{"formula": "Ga₅BAs₆", "sg": "P3m1", "xc": "r2SCAN", "formation energy [eV/atom]": -0.29}
{"formula": "Al3InN4", "sg": "C2/m", "xc": "PBEsol", "remark": "doubtful: it includes the strain energy of another functional's geometry", "formation energy [eV/atom]": -0.83}